Simulation summary

HSE06-D3(BJ)//r²SCAN+rVV10 predicts that the reaction AsH2C(CH3)3(g) → AsHC(CH3)3* + H* (dissociative adsorption) at neighbouring atoms of two dimers in one row (bare Si and bare Si) on otherwise H-covered Si(001)-2×1 (2.36 nm² cell) (remark: not checked against measurements) has an adsorption energy prior to reaction, negative for binding of -1.46 eV and a reaction energy ΔE, separated reactants → product of -2.99 eV.
rev-vdW-DF2//r²SCAN+rVV10 predicts that the reaction O-H* + HfCl4 → O-HfCl3* + HCl (first ligand exchange) on α-quartz SiO2(10-10) with 7.6 vicinal silanols per nm² (1.31 nm² cell) (remark: not checked against measurements) has an adsorption energy prior to reaction, negative for binding of -0.78 eV, a reaction energy after desorption of the gaseous product, relative to the separated reactants of -0.23 eV, an energy change from the separated reactants to the separated products, at the energetically preferred site found of -0.26 eV, a reaction energy from separated reactants to adsorbed products, before desorption of -0.18 eV and a product desorption energy of -0.05 eV.